{"formula": "MnNb2Te6 (manganese niobium telluride)", "sg": "C2/m, no. 12", "xc": "r2SCAN+rVV10", "states at the Fermi level per eV per atom of its element (Mn 3d)": 0.17, "states at the Fermi level per eV per atom of its element (Nb 4d)": 0.90, "states at the Fermi level per eV per atom of its element (Te 5s)": 0.010, "states at the Fermi level per eV per atom of its element (Te 5p)": 0.27}
{"formula": "C6H4ClOTl", "sg": "I-4, no. 82", "xc": "r2SCAN+rVV10", "elastic constant (C11) [GPa]": 15.1, "elastic constant (C12) [GPa]": 10.7, "elastic constant (C13) [GPa]": 11.4, "elastic constant (C33) [GPa]": 18.0, "elastic constant (C44) [GPa]": 6.3, "elastic constant (C66) [GPa]": 6.6}
{"formula": "Ba2PuO2(AsO4)2", "sg": "C2/m, no. 12", "xc": "DFT (r2SCAN)", "site moments (Pu) [μB]": 1.63}
{"formula": "V2W5Cr intermetallic", "sg": "Pbam, no. 55", "xc": "DFT (r2SCAN)", "nearest neighbours (W–Cr) [Å]": 2.62, "nearest neighbours (V–W) [Å]": 2.66}
{"formula": "LiY2FeO6", "sg": "R-3", "xc": "r2SCAN+U shifted to the HSE06 gap", "refractive index at long wavelengths": 2.48, "electronic permittivity": 6.17, "refractive index at 589 nm": 2.74, "birefringence at long wavelengths": 0.015, "birefringence at 589 nm": 0.033, "onset of direct absorption at 1 per μm [eV]": 2.73}
{"formula": "C12H15N7O2", "sg": "P2_1/m, no. 11", "xc": "r2SCAN+rVV10", "electron density of states mass [m_e]": 9.2, "effective density of conduction states at 300 K [per cm³]": 6.9e+20, "distance to the next conduction band [eV]": 0.00, "hole mass [m_e]": 6.0, "hole density of states mass [m_e]": 5.5, "effective density of valence states at 300 K [per cm³]": 3.3e+20}
{"formula": "ScZr2Ga", "sg": "P4/mmm", "xc": "DFT (r2SCAN)", "quadrupole coupling size (Zr) [MHz]": 9.63, "highest NQR line (Zr) [MHz]": 2.76, "field gradient Vzz (Ga) [×10²¹ V/m²]": -1.00, "field gradient's asymmetry (Ga)": 0.00, "quadrupole coupling size (Ga) [MHz]": 4.14, "highest NQR line (Ga) [MHz]": 2.07}
{"formula": "Rb2MgIBr3", "sg": "Immm, no. 71", "xc": "r2SCAN+rVV10", "formation energy [eV per atom]": -1.74}